Simulation summary

formula & space group & system & functional & remark & result \\
\hline
Hf2GaN & R3m & neutral Ga-on-Hf antisite (site 1 of 2), 28-atom cell, from the pure elements & r2SCAN & - & E_form 2.8 eV \\
KNa2P & Pmmn & (100) surface, 9.8 Å film & GW (G0W0 from r2SCAN) & - & calculated energy gap 1.2 eV \\
P-AlTi3C & - & bismuth-for-aluminum substitution, 1 in 8 & r2SCAN+SOC & - & ΔE_sub 1.2 eV \\
SnCd2SiO6 & R3 & neutral oxygen vacancy defect (next to 1 Si), 40-atom cell, from the pure elements & r2SCAN & - & E_form 4.2 eV \\
IrK4O4 & C2/m & fluorine-for-oxygen substitution, 1 in 16 & HISS & doubtful & calculated maximum gap around the Fermi energy 2.771 eV; calculated E_gap (HOMO-LUMO) 2.771 eV; net magnetic moment of the simulation cell (spin only) 11 μ_B \\
ZrPd4Al3 & R-3m & Hf substituting for Zr, 1 in 4 & r2SCAN & - & electronic DOS in a window of about ±0.4 eV centered on the Fermi energy 0.480 states/eV per atom \\
Zn2AuPd6 & - & (010) film, about 11 Å thick ({001} on the underlying tetragonal axes) & HISS & - & calculated energy gap 0.0 eV \\
(010) SnZrCa2S6 surface & P2_1/c & 3.5 Å film & PBE0@PBE & - & calculated minimum direct band gap 2.830 eV \\
AlVO4 & Pnc2 & neutral V vacancy, 24-atom cell & DD-RSH-CAM & - & calculated maximum gap around the Fermi energy 2.606 eV; calculated E_gap (HOMO-LUMO) 2.606 eV; net magnetic moment of the simulation cell (spin only) 5 μ_B; max. atomic spin moment m_s 0.805 μ_B \\
Ru3CoNi2Al6 & Amm2 & Pd substituting for Ru (next to 8 Al, 2 Co, 1 Ni and 3 Ru), 1 in 6 & r2SCAN & - & unit cell dimension a 2.955 angstrom; b-axis length 5.937 angstrom; c lattice constant 17.17 angstrom; average distance from the impurity site to the 14 nearest atoms 2.736 angstrom; volume change per atom 0.404 % \\
AgCoCl3 & - & neutral Co vacancy in a sheet, 20-atom cell & r2SCAN+rVV10 & not the ground state; doubtful & E_vac − E_F 6.6 eV \\
ZrSrAs2O8 & C2/m & - & TM & - & V/N 15 A^3/atom \\
(001) SnRuCe surface & C2/m & 14.4 Å film & HSE06 & - & calculated energy gap 0.0 eV \\
ScMgSe2 & P-3m1 & - & AM05 & - & electronic DOS in a window of about ±0.4 eV centered on the Fermi energy 0.365 states/eV per atom \\
TiWCr2N2 & P4mm & (110) surface, 6.2 Å film & HSE06 & doubtful: it includes the strain energy of another functional's geometry & γ_surf 2.3 J/m^2 \\
In6AlP3As4 & Cm & neutral Al-on-As antisite (site 3 of 4), 42-atom cell & PBEsol & - & electronic DOS in a window of about ±0.4 eV centered on the Fermi energy 0.428 states/eV per atom \\
Al5S8 & F-43m & carbon-for-sulfur substitution (3-fold site), 1 in 32 & mBEEF & doubtful: it includes the strain energy of another functional's geometry & ΔE_sub -0.3 eV \\
(010) Bi2AgS3Cl surface & P2_1/m & 9.9 Å film & PBEsol & - & γ_surf 0.5 J/m^2 \\
Al5NiCo2Ru2 & R-3m & - & r2SCAN & - & formation energy per atom -0.7 eV per atom \\
Ni5Pd4 & I4/mmm & neutral nickel vacancy defect (next to 8 Ni and 4 Pd), 27-atom cell, Ni-rich & r2SCAN & doubtful: it includes the strain energy of another functional's geometry & E_form 0.9 eV \\
Al6CoRh3Ru2 & I4/mmm & neutral rhodium vacancy defect (14-fold site), 24-atom cell & PBEsol & - & electronic DOS in a window of about ±0.4 eV centered on the Fermi energy 0.270 states/eV per atom \\
SnHf2SSe5 & Cm & sheet, 1 layer & SevenNet-0+D3(BJ) (machine-learned potential) & - & cleavage energy 0.4 J/m^2 \\
AlGaSeS & P3m1 & sheet, 1 layer & HSE06+D3 & doubtful & electron affinity χ 3.2 eV \\
Au4InSnSb2 & I4/mmm & (100) surface, 5.6 Å film & MS-B86bl & doubtful: it includes the strain energy of another functional's geometry & γ_surf 0.4 J/m^2 \\
LaRuPdSi2 & I-4m2 & (100) surface, 12.3 Å film & r2SCAN & - & γ_surf 1.6 J/m^2 \\
Zn6HgMgS4Se4 & Fmm2 & - & MS2 & doubtful: it includes the strain energy of another functional's geometry & formation energy per atom -0.7 eV per atom \\
Al4Ga3InN6P2 & Cm & - & PET-OMAD-S (machine-learned potential) & - & formation energy per atom -0.6 eV per atom \\
Zn2CuAu & Pmmn & - & r2SCAN & - & electronic DOS in a window of about ±0.2 eV centered on the Fermi energy 0.261 states/eV per atom \\
GaNb2C MAX phase & P6_3/mmc & platinum-for-gallium substitution, 1 in 8 & r2SCAN+SOC & - & electronic DOS in a window of about ±0.4 eV centered on the Fermi energy 0.386 states/eV per atom \\
AuTi & - & (100) film, about 14 Å thick, with Cu for the outermost Au & PBEsol & - & avg. NN distance r_NN 2.693 angstrom; geometric thickness (center to center of the outermost atoms) 11.20 angstrom; substituent–host NN distance in the slab 2.585 angstrom \\
CuAg3 & P4/mmm & - & HSE03 & - & calculated energy gap 0.0 eV \\
MnCa2O3 & P-3m1 & - & r2SCAN & - & unit cell dimension a 3.323 angstrom; c lattice constant 8.030 angstrom \\